Simulation summary

## Na2PtO2(001) on SnO2(110), coincidence cell 3
r2SCAN+rVV10 results
work of separation: 0.954 J/m²
minimum atom–atom distance between film and substrate: 2.37 Å
interface dipole: -2.64 eV

## chalcopyrite GaAlAs2 (I-42d)
r2SCAN+rVV10 results
B_0: 76 GPa

## Ni3Ge(100) contact to CsPbF3(100), coincidence cell 2
r2SCAN+rVV10 with HSE06 band edges results
remark: this method failed a lab check: a barrier's change between two metals on one substrate
φ_Bn: 1.67 eV
φ_Bp: 1.09 eV

## arsenene/SnSe van der Waals heterostructure
r2SCAN+rVV10 with HSE06 band edges results
remark: this method failed a lab check: barrier for holes
VBM of SnSe relative to arsenene: 0.930 eV

## Al(111) on SnS2(0001), coincidence cell 2
r2SCAN+rVV10 results
minimum atom–atom distance between film and substrate: 2.19 Å
interface dipole: -1.99 eV

## interface of SiGe (Ge fraction 0.03125) with Ge, strained to Si0.96875Ge0.03125 (001)
HSE06 with spin–orbit coupling results
CBM of Ge relative to Si0.96875Ge0.03125: 0.392 eV
VBM of Si0.96875Ge0.03125 relative to Ge: -1.02 eV
calculated E_g(Si0.96875Ge0.03125): 1.10 eV
calculated E_g(Ge): 0.473 eV

## TiAl3(101) on GeS(100)
r2SCAN+rVV10 results
remark: this method failed a lab check: work of separation
work of separation: 1.80 J/m²

## CdS0.75Se0.25/Cd0.3125Mg0.6875S0.0625Se0.9375 on InP(110)
HSE06 with spin–orbit coupling results
CBM of Cd0.3125Mg0.6875S0.0625Se0.9375 relative to CdS0.75Se0.25: 0.733 eV
VBM of CdS0.75Se0.25 relative to Cd0.3125Mg0.6875S0.0625Se0.9375: 0.129 eV
calculated E_g(CdS0.75Se0.25): 1.86 eV
calculated E_g(Cd0.3125Mg0.6875S0.0625Se0.9375): 2.72 eV

## GeSe(100) on CuPN2(100)
r2SCAN+rVV10 results
minimum atom–atom distance between film and substrate: 1.85 Å
interface dipole: -1.20 eV

## Sr2TiO4(001)/PbSe(100) heterointerface
r2SCAN+rVV10 with HSE06 band edges results
VBM of Sr2TiO4 relative to PbSe: -1.65 eV
CBM of Sr2TiO4 relative to PbSe: 1.57 eV

## P-3m1 SrMg2Bi2(0001) on R-3m NaYS2(0001)
r2SCAN+rVV10 results
work of separation: 0.532 J/m²
minimum atom–atom distance between film and substrate: 2.81 Å
interface dipole: 2.09 eV

## R-3m RbPrSe2(10-11) on R-3m KDyS2(10-14)
r2SCAN+rVV10 results
work of separation: 0.379 J/m²
minimum atom–atom distance between film and substrate: 2.90 Å
interface dipole: -0.422 eV

## Mo3Al2C(100) on Ta(110), coincidence cell 4
r2SCAN+rVV10 results
work of separation: 4.88 J/m²
minimum atom–atom distance between film and substrate: 2.09 Å
Φ(Mo3Al2C) − Φ(Ta): -0.690 eV

## cubic TaN(100) on t-HfO2(001)
r2SCAN+rVV10 results
minimum atom–atom distance between film and substrate: 2.07 Å
interface dipole: -1.10 eV

## In(101) contact to CuGaO2(11-20)
r2SCAN+rVV10 with HSE06 band edges results
remark: this method failed a lab check: a barrier's change between two metals on one substrate
φ_Bn: 0.826 eV
φ_Bp: 1.61 eV

## Al6Ge5(10-11)/CaSnF6(01-12) heterointerface
r2SCAN+rVV10 with HSE06 band edges results
VBM of Al6Ge5 relative to CaSnF6: 7.28 eV
CBM of Al6Ge5 relative to CaSnF6: 0.112 eV